[rev-vdW-DF2] the reaction Al(hfac)(CH3)* → Al(CH3)* + hfac* on Cu(111), hfac: hexafluoroacetylacetonate (remark: this method missed its lab check; the top lies below the separated reactants or products): activation energy (Ea) relative to the adsorbed reactant state = 1.60 eV
[PW6B95-D3(BJ)//ωB97X-D3(BJ)] gas-phase reaction Si(CH3)2(N(CH3)2)2 + SiH3OH → Si(CH3)2(OSiH3)(N(CH3)2) + HN(CH3)2, second reactant: a molecular model of a lone silanol, in its smallest model; surface modeled: silica (remark: not checked against measurements; part of the path wasn't followed, so the barrier may be higher): enthalpic barrier at 298 K from infinitely separated reactants along the singlet reaction path = 42.6 kJ mol⁻¹
[HSE] Si, complex of Ga on a lattice site and Zn on a lattice site (Ga_Si–Zn_Si), charge 0, spin 1/2, about Cs symmetry, nucleus: Si with 3 Si at 2.34 to 2.37 Å and 1 Ga at 2.38 Å, 4.53 Å from the atom with the most spin, mean of 2 alike (remark: probably depends on the cell's size; the isotropic part lacks core polarization): eigenvalue of A(²⁹Si) closest to zero = -0.15 MHz, middle principal silicon-29 HFC value by magnitude = -0.17 MHz, largest-magnitude principal value of the ²⁹Si hyperfine tensor = -8.93 MHz
[a collision-limit estimate on ωB97M(2)//PBE0-D3(BJ)] gas-phase reaction [Ga(SiH3)3]2 → 2 Ga(SiH3)3 (remark: not checked against measurements; at the collision or kT/h limit): upper bound on log10(k∞/s⁻¹) at 300 °C = 13.1, upper bound on log10(k∞/s⁻¹) at 400 °C = 13.1
[r²SCAN] In-Ga-Zn oxide (amorphous, 1:3:2 metal atomic ratio), Ga atom (bonded to 4 O at 1.83 to 1.87 Å) (the higher in coupling of 2 such), quenched sample no. 5, free of defects (remark: such values missed their lab check; a learned potential made the glass): ⁷¹Ga quadrupole coupling constant (C_Q) = 16.2 MHz, EFG tensor asymmetry = 0.35
[HSE06 on r²SCAN geometries] Ge [Fd-3m], Lomer edge dislocation, Burgers vector 1/2⟨110⟩, line along ⟨110⟩, glide plane (001), core structure: 5/7 ring, dipole array with cores 20 Å apart (remark: not checked against measurements; the cell has little or no gap, so it may not be converged; an electronic state is unsure; the crystal between the cell's cores is strongly sheared): dislocation energy per unit length, including core and elastic contributions = 0.994 eV/Å
[HSE06 on r²SCAN geometries] amorphous InGaZnO4, Zn atom (bonded to 4 O; 3.55 Å from the defect) at an O vacancy holding one H (charge -1; as H on metal; the missing O was bonded to 2 Ga and 1 Zn; nearest metals In at 2.0 Å, In at 2.1 Å, In at 2.4 Å, Ga at 2.8 Å and Ga at 3.5 Å) (remark: such values missed their lab check; a learned potential made the glass; it may ionize in a larger cell; metals trap two of the electrons, and in HSE06 such forms are almost never as stable as charge +1): ⁶⁷Zn quadrupole coupling constant (C_Q) = 25.2 MHz
[rev-vdW-DF2] C2H2* on Si-terminated HfSi(210) (cell axes b < c < a): adsorption-induced change in zero-point energy = 0.08 eV, adsorbate net charge from Bader charge analysis = -1.87 e, adsorption-induced work function change at a coverage of one adsorbate per 1.07 nm² = -0.30 eV, upper end of the adsorbate's harmonic vibrational spectrum = 3007 1/cm
[PBEsol + Boltzmann transport] V2GaC [P63/mmc] (remark: the same calculation in r2SCAN missed its lab check): ρa(295 K), phonon-limited = 14.7 uOhm cm, ρc(295 K), phonon-limited = 31.9 uOhm cm, orientationally averaged phonon-limited resistivity at 295 K = 17.9 uOhm cm
[HSE06 ΔSCF on r²SCAN+rVV10 geometries] amorphous Si3N4 with areal densities of 4.3 × 10¹⁴ NH2/cm² and 4.3 × 10¹⁴ NH/cm², O atom (in C9H10O2Ru; bonded to C, and to Si of the surface) of reacted RuCpEt(CO)2 (inserted into a surface Si-N bond), surface coverage 0.86 nm⁻² (remark: not checked against measurements; one small patch, and a learned potential made the glass; the surface is metastable, as it has a lower form; other products may be lower): core-level O 1s binding-energy shift (relative to O bonded to C in gaseous RuCpEt(CO)2) = -2.87 eV
[HISS] cubic diamond (C), vacancy (Va_C), total magnetic moment 1 μB for q = +1 and 0 μB for q = 0 (remark: the spin is unsure; may be a broken-symmetry spin state; such values missed their lab check): FWHM at 0 K of the luminescence from electron capture by a centre of charge +1 = 0.26 eV, photoluminescence linewidth at 0 K for recombination of a valence-band hole with the defect in charge state 0 = 0.26 eV
[rev-vdW-DF2//r²SCAN+rVV10] bare cobalt(0001), reaction Hf(NMe2)4 → C8H23HfN4* + H* (by C-H scission; Hf(NMe2)4 = tetrakis(dimethylamido)hafnium) at a full inhibitor layer of ethanol (bound by EtOH → C2H5O* + ½ H2; 5.4 per nm²), surface cell area 1.47 nm² (remark: not checked against measurements; the inhibitors move aside, over an unknown barrier): adsorbed-product state energy with respect to the isolated reactants = 1.07 eV